Compound & Space group & Case & Functional & Remark & Result \\
\hline
a regular Si-Si bond with added H near the interface of SiO2 on Si0.75Ge0.25(001) strained to Si & - & 1.5 Å into the Si0.75Ge0.25 from interface 1 & TASK & one site in one model; shallow levels aren't counted; the passivant doesn't stay bonded at the defect; the defect moves or rebonds away from this site & stable defect charge at E_F − E_V = 0, with E_V that of Si0.75Ge0.25 0.00 e; q (E_F at Si0.75Ge0.25 CBM) -1 e \\
amorphous InGaZnO4 & - & Zn atom (bonded to 4 O; 3.59 Å from the defect) at interstitial H (charge +1; as a hydroxyl; nearest metals In at 2.5 Å, Zn at 2.5 Å, Zn at 2.5 Å, Ga at 2.8 Å and Zn at 3.1 Å) & HSE06 on r2SCAN geometries & such values missed their lab check; a learned potential made the glass & ⁶⁷Zn quadrupole coupling constant (C_Q) 21.0 MHz \\
wurtzite AlN & P63mc & Ca on Al's site next to a vacancy of N, net spin 1 μB at charge -1 and 0 μB at charge -2 & HISS & a lower electronic state was found; such values missed their lab check & reorganization energy in charge state -1, from the optimized geometry of charge state -2 0.80 eV; Huang–Rhys factor S for relaxation in charge state -1 from the geometry of charge state -2 13; effective harmonic phonon energy of the q = -1 potential energy curve in the -1/-2 configuration coordinate diagram 52 meV; reorganization energy in charge state -2, from the optimized geometry of charge state -1 0.76 eV; Huang–Rhys factor S for relaxation in charge state -2 from the geometry of charge state -1 12; effective harmonic phonon energy of the q = -2 potential energy curve in the -1/-2 configuration coordinate diagram 53 meV \\
interstitial-type H defect near the boundary of non-crystalline La2O3 on non-crystalline HfO2 & - & 5.2 Å into the amorphous HfO2 from interface 1, bonded to 1 O at charge +1, bonded to 3 Hf at charge -1 & TASK & one site in one model; the H stays a proton, with its electrons on the stack's own atoms; the same calculation in HSE06 missed its lab check & effective correlation energy U_eff at charge state 0 -4.25 eV \\
indium zinc oxide (amorphous, 1 In per 5 Zn) & - & O atom (bonded to 4 Zn; 2.20 Å from the defect) at interstitial H (charge -1; as a hydroxyl; nearest metals Zn at 2.2 Å, Zn at 2.3 Å, Zn at 2.4 Å, Zn at 2.4 Å and Zn at 2.5 Å) & r2SCAN meta-GGA & not checked against measurements; a learned potential made the glass; metals trap two of the electrons, and in HSE06 such forms are almost never as stable as charge +1; includes a lasting rearrangement of the glass; without the cell's charged background, about 0.2 eV higher per unit of positive charge; with the core hole its sign may differ & O 1s XPS binding energy shift (initial-state approximation) referenced to the mean of all O sites in the defect-free film 0.06 eV; initial-state ΔBE(O 1s) vs. the same atom without the defect -0.53 eV \\
reaction N2* → 2 N* on Al/Cu-terminated η2-CuAl(001) (axes b < c < a) & - & - & rev-vdW-DF2 & - & breaking N–N bond length in the transition state 1.97 Å; imaginary frequency of the transition state (magnitude, rigid slab) 393 cm-1; net QTAIM charge on the adsorbate in the transition state -2.93 e; zero-point vibrational energy correction to the forward reaction barrier -0.05 eV \\
Al4Sb3As & P-43m, No. 215 & lithium interstitial, an ordered alloy, in the growth that favours it most, with chemical potentials relative to the elements of -0.85 eV for Li & r2SCAN+rVV10 with HSE06 band edges & a lower state may be missing; not checked against measurements & formation energy at the VBM for charge state +1 -0.55 eV; formation energy with the Fermi level at midgap 0.16 eV \\
indium gallium oxide (amorphous, 1 In per 2 Ga) & - & O atom (bonded to 1 In and 2 Ga at 1.83 to 2.29 Å), defect-free, quenched sample 7 & r2SCAN with semicore states & such values missed their lab check; a learned potential made the glass & ¹⁷O NMR quadrupolar coupling parameter C_Q 6.30 MHz \\
gas-phase dissociation PPhCl2 → PCl2 + Ph & - & - & CCSD(T)//ωB97X-D3(BJ) & not checked against measurements & bond cleavage energy at 0 K 3.46 eV \\
amorphous In-Zn oxide (In:Zn = 1:3) & - & O atom (bonded to 1 In and 3 Zn; to 4 Zn without the defect; 3.24 Å from the defect) at interstitial H (charge -1; as a hydroxyl; nearest metals Zn at 2.2 Å, Zn at 2.4 Å, Zn at 2.5 Å, Zn at 2.5 Å and Zn at 2.6 Å) & r2SCAN meta-GGA & not checked against measurements; a learned potential made the glass; it may ionize in a larger cell; metals trap two of the electrons, and in HSE06 such forms are almost never as stable as charge +1; without the cell's charged background, about 0.2 eV higher per unit of positive charge; with the core hole its sign may differ & O 1s XPS binding energy shift (initial-state approximation) referenced to the mean of all O sites in the defect-free film 0.03 eV; initial-state ΔBE(O 1s) vs. the same atom without the defect -0.29 eV \\
gallium monophosphide & - & substitutional titanium on the gallium site, charge 0, spin 1/2, about D2 symmetry, nucleus: Ga with 4 P at 2.36 Å, 3.87 Å from the atom with the most spin, mean of 4 alike & HSE06 hybrid DFT & the isotropic part lacks core polarization & Fermi contact term for ⁶⁹Ga 49.9 MHz; axial hyperfine coupling constant b of ⁶⁹Ga (with A∥ = a + 2b) 1.84 MHz \\
a shorted capacitor of wurtzite Al0.67Sc0.33N (0001) between Ru(0001) electrodes & - & 10 cation planes thick, ordered alloy with zigzag chains of the rarer cation, hcp Ru strained to fit the film, abrupt single-domain model, planes counted from the interface that the polarization points away from & r2SCAN+rVV10 & not checked against measurements & g(E_F) for cation layer 1 0.027 per eV per cation; g(E_F) for cation layer 2 0.0027 per eV per cation; g(E_F) for cation layer 3 0.00035 per eV per cation; g(E_F) for cation layer 4 4.8e-05 per eV per cation; g(E_F) for cation layer 5 1.5e-05 per eV per cation; g(E_F) for cation layer 6 3.5e-05 per eV per cation \\
interstitial O near the interface of HfO2 on Si(001) & - & 0.6 Å into the Si from interface 2, the lower (001) face of Si against HfO2, bonded to 2 Si at charge 0, bonded to 1 Hf + 1 Si at charge -2, Fermi level at the VBM of Si, against O2 molecules & HSE06 hybrid DFT & one site in one model; not checked against measurements & formation energy of the defect with charge q = 0 -3.83 eV \\
pristine (111) facet of Al & - & ordered monolayer of the alkyne C10H18 (R-C≡CH → RCC* + ½ H2, R = octyl), 4.84 molecules per nm², 1 per cell & r2SCAN+rVV10 on rev-vdW-DF2 geometries & this kind of calculation missed its lab check; such changes were mostly too negative; a thicker slab binds a little more weakly & Φ_coated − Φ_uncoated -1.58 eV \\
3C-SiC & F-43m & Co on Si's site, 3C polytype, charge -2, spin 3/2, about Td symmetry, nucleus: C with 3 Si at 1.82 Å and 1 Co at 2.02 Å, 2.02 Å from the atom with the most spin, mean of 4 alike & DD-PBE0 on HSE06 geometries & - & A_iso(¹³C) -1.44 MHz; ¹³C anisotropic hyperfine parameter b (A∥ = a + 2b) 2.25 MHz; spin density integrated over the atom's Voronoi cell 0.067 electrons \\
amorphous W36Si14N50 with one W atom replaced by Pd & - & mean over sites & RPBE on r2SCAN geometries & not checked against measurements; a learned potential made the glass; the glass settled further at some sites & substitution energy with bulk Pd and bulk W as reference states 0.25 eV \\
perovskite SrZrO3 with 2 Sc substituting for Zr and 1 O vacancy per 8 formula units & - & lowest arrangement found, stress-free, space group Pm, pseudocubic axes a ≤ b ≤ c, single domain at 0 K and fixed strain & DFT-LDA & the same calculation in r2SCAN+rVV10 missed its lab check & static relative permittivity ε_r (lowest principal value) 24.3; middle eigenvalue of ε_static 28.6; max. principal static k-value 30.4 \\
gallium zinc oxide (amorphous, 5 Ga per 1 Zn) & - & O atom (bonded to 3 Ga at 1.85 to 1.96 Å), defect-free, quenched sample 4 & r2SCAN with semicore states & such values missed their lab check; a learned potential made the glass & ¹⁷O NMR quadrupolar coupling parameter C_Q 5.13 MHz \\
amorphous indium gallium zinc oxide with an atomic ratio of In:Ga:Zn = 2:1:1 & - & O atom (bonded to 2 In and 1 Ga; to 3 In and 1 Ga without the defect; 3.12 Å from the defect) at interstitial H (charge -1; as a hydroxyl; nearest metals Ga at 2.2 Å, Zn at 2.3 Å, In at 2.4 Å, In at 3.0 Å and In at 3.0 Å) & r2SCAN meta-GGA & not checked against measurements; a learned potential made the glass; it may ionize in a larger cell; metals trap two of the electrons, and in HSE06 such forms are almost never as stable as charge +1; without the cell's charged background, about 0.2 eV higher per unit of positive charge; with the core hole its sign may differ & O 1s XPS binding energy shift (initial-state approximation) referenced to the mean of all O sites in the defect-free film -0.48 eV; initial-state ΔBE(O 1s) vs. the same atom without the defect 0.15 eV \\
gaseous Cu(allyl) & - & name: (allyl)copper & binary-encounter-Bethe (BEB) theory on G0W0 levels//ωB97X-D3(BJ) & not checked against measurements & electron-impact total ionization cross section (TICS) at 8 eV 0.0411 Å²; electron-impact total ionization cross section (TICS) at 10 eV 0.449 Å²; electron-impact total ionization cross section (TICS) at 12 eV 1.14 Å²; electron-impact total ionization cross section (TICS) at 15 eV 2.54 Å²; electron-impact total ionization cross section (TICS) at 20 eV 4.97 Å²; electron-impact total ionization cross section (TICS) at 30 eV 8.48 Å² \\
amorphous indium gallium zinc oxide with an atomic ratio of In:Ga:Zn = 2:3:1 & - & H atom (of a hydroxyl; nearest O at 0.970 and 2.73 Å; its O has Ga at 1.90 Å (which has 4 O), In at 2.25 Å (6 O), Zn at 2.25 Å (5 O)) at an O vacancy holding two H (charge +2; as one H on metal and a hydroxyl; the missing O was bonded to 1 In, 2 Ga and 1 Zn; nearest metals Ga at 1.8 Å, Ga at 2.3 Å, In at 2.4 Å, Zn at 2.8 Å and Ga at 3.4 Å) & HSE06 on r2SCAN geometries & such values missed their lab check, which had only other elements; a learned potential made the glass & C_Q(²H) 0.290 MHz; electric field gradient asymmetry parameter 0.02 \\
bare GaP(110) & - & reaction Te (adatom) + P (top layer) → Te (top layer) + P (adatom) (incorporation of an adatom), 1.25 nm² cell & r2SCAN+rVV10 & not checked against measurements & E_inc, negative when favourable 0.26 eV \\
CHCC* on Ir(100) & - & - & RPBE//rev-vdW-DF2 & the same calculation in rev-vdW-DF2 missed its lab check & formation energy relative to CH4(g) and H2(g) 4.75 eV \\
indium monophosphide & F-43m, No. 216 & Be interstitial at the In-core 30° Shockley partial dislocation, Burgers vector 1/6⟨112⟩, line along ⟨110⟩, glide plane (111), core structure: glide set, with its core atoms paired along the line, one defect per 16.7 Å of line & HSE06 on r2SCAN geometries & not checked against measurements; includes the potential of a charged line, which depends on the cell & +2/0 charge-state transition energy at the dislocation core, referenced to the bulk valence band edge 1.06 eV \\